1. a-SiO2 with a surface OH coverage of 4.1 per nm², reaction [C2H3O2]* + Ru(EtCp)(dmpd) → dmpd* + [C2H3O2]Ru(EtCp) (Ru(EtCp)(dmpd) = (2,4-dimethylpentadienyl)(ethylcyclopentadienyl)ruthenium) at a full inhibitor layer of acetic acid (bound by AcOH + OH* → C2H3O2* + H2O; 3.4 per nm²), less one molecule per cell,, lateral cell area 1.45 nm², under 10 Pa of gas: transition-state theory on HSE06-D3(BJ)//r2SCAN+rVV10 (remark: not checked against measurements; a higher saddle may lie on the way; from a constrained structure, not a true saddle; one patch of a glass that a learned potential made; the slab has a lower form; with estimated vibrations) log10 of the rate constant of the reaction from the adsorbed state in s⁻¹ (250 °C) -29.9
2. a-Si3N4 surface bearing 4.3 NH2 groups and 4.3 NH groups per nm², reaction N-[C2H6ClSi]* + MoO2Cl2 → N-MoOCl2(O[C2H6ClSi])* at a full inhibitor layer of dichlorodimethylsilane (bound by SiMe2Cl2 + H* → SiC2H6Cl* + HCl; 2.6 per nm²), less one molecule per cell,, lateral cell area 1.16 nm², under 10 Pa of gas: transition-state theory on rev-vdW-DF2//r2SCAN+rVV10 (remark: not checked against measurements; its edge-sharing tetrahedra may be unusually reactive; one patch of a glass that a learned potential made; the slab has a lower form; with estimated vibrations) log10 of the rate constant of the reaction from the adsorbed state in s⁻¹ (400 °C) -5.8
3. a-HfO2 with a surface OH coverage of 6.7 per nm², reaction O-H* + Hf(NMe2)4 → O-Hf(NMe2)3* + HNMe2 (Hf(NMe2)4 = tetrakis(dimethylamido)hafnium) at a full inhibitor layer of benzenethiol (bound by PhSH + OH* → C6H5S* + H2O; 4.2 per nm²), lateral cell area 1.19 nm², under 10 Pa of gas: transition-state theory on rev-vdW-DF2//r2SCAN+rVV10 (remark: not checked against measurements; from a constrained structure, not a true saddle; one patch of a glass that a learned potential made; with estimated vibrations) log10 of the rate constant of the reaction from the adsorbed state in s⁻¹ (250 °C) -20.5